First-principles data

When Ta5MoC6 (C2/m) (+5.4% shear strain between [010] and [001]) is calculated with LAK, the density of states N(E) averaged over approximately EF ± 0.4 eV is 0.321 states/eV per atom.

We ran DFT (PBE) on Nb7Fe6 (R-3m) and found that its density of states N(E) averaged over approximately EF ± 0.4 eV is 1.103 states/eV per atom, its spin polarization near EF is -13.09 % and its largest local magnetic moment (spin contribution) is 1.286 μB.

When Ta2Nb2V3N7 (C2/m) is calculated with optB88-vdW, the density of states N(E) averaged over approximately EF ± 0.4 eV is 0.559 states/eV per atom.

We ran DFT (PBEsol) on MnFe2Ni9 (P4/mmm) ((001) biaxial strain, ε = +1.6%) and found that its density of states N(E) averaged over approximately EF ± 0.4 eV is 0.810 states/eV per atom, its spin polarization near EF is -37.02 %, its largest local magnetic moment (spin contribution) is 3.160 μB, its E_strain is 4.050 meV per atom and its mean in-plane normal stress in the tension-positive convention is 4.013 GPa.

We ran DFT-LDA on TaNbP2 (P-6) and found that its density of states N(E) averaged over approximately EF ± 0.4 eV is 0.404 states/eV per atom.

We ran DFT (r2SCAN) on WGeSi (Amm2) and found that its density of states N(E) averaged over approximately EF ± 0.4 eV is 0.138 states/eV per atom.

When Nb2WCN2 (Amm2) is calculated with vdW-DF-cx, the density of states N(E) averaged over approximately EF ± 0.4 eV is 0.132 states/eV per atom.

We ran DFT (PBEsol) on ZrMoIr2Si2 (Pmc21) (at 8 GPa) and found that its density of states N(E) averaged over approximately EF ± 0.4 eV is 0.478 states/eV per atom.

We ran WC on Ta3TiSi8 (C222) (uniaxial strain ∥ [010]: +2.4%, transverse dimensions constant) and found that its density of states N(E) averaged over approximately EF ± 0.4 eV is 0.321 states/eV per atom, its E_strain is 9.278 meV per atom and its uniaxial normal stress (compression negative) is 8.469 GPa.

When half-Heusler MnPdSb (F-43m) (spins alternating (001) planes) is calculated with SCAN, the density of states N(E) averaged over approximately EF ± 0.4 eV is 0.390 states/eV per atom and the largest local magnetic moment (spin contribution) is 4.250 μB. In experiments on MnPdSb (half-Heusler, F-43m), the ordered moment is 3.95 μB (for Mn, spin moment only, XMCD sum rules).

When Na2RuO3 (C2/m) is calculated with DFT-LDA, the density of states N(E) averaged over approximately EF ± 0.4 eV is 0.607 states/eV per atom, the spin polarization near EF is 0.07 % and the largest local magnetic moment (spin contribution) is 0.723 μB.

When VTaO4 (I-4m2) (spin-restricted) is calculated with DFT (r2SCAN), the density of states N(E) averaged over approximately EF ± 0.4 eV is 0.492 states/eV per atom.

We ran DFT (PBE) on δ-MoN (P63mc) ((0001) biaxial strain, ε = +2%) (remark: doubtful: the average over energy may be far from the value at the Fermi level itself, and can even change the other way) and found that its density of states N(E) averaged over approximately EF ± 0.4 eV is 0.395 states/eV per atom.

When Cu3S2Se (P-6m2) (under uniaxial strain of -2.4% in the [0001] direction) is calculated with DFT-LDA, the density of states N(E) averaged over approximately EF ± 0.4 eV is 0.320 states/eV per atom, the E_strain is 5.176 meV per atom and the uniaxial normal stress (compression negative) is -4.057 GPa.

We ran PBE+D3(BJ) on Zr2TiMoSe8 (P2/m) (remark: doubtful: the average over energy may be far from the value at the Fermi level itself, and can even change the other way) and found that its density of states N(E) averaged over approximately EF ± 0.4 eV is 0.462 states/eV per atom.

When TiTa2NbO8 (Pmmm) is calculated with DFT (PBE), the density of states N(E) averaged over approximately EF ± 0.4 eV is 0.484 states/eV per atom, the spin polarization near EF is 18.38 % and the largest local magnetic moment (spin contribution) is 0.406 μB.